DFT results

According to PBEsol, CaAl2Ge2O8 (space group P-3, No. 147) has a ⟨ε_∞⟩ of 2.896, a n_∞ (orientational average) of 1.702 and a birefringence (n_e − n_o) of 0.000. Experiment gives CaAl2Ge2O8 (phase not stated) a refractive index of 1.647 (at 589 nm, greatest principal value). According to r²SCAN+D4, BaSr2CaS4 (space group Cmmm, No. 65) has a ⟨ε_∞⟩ of 4.418 and a n_∞ (orientational average) of 2.102.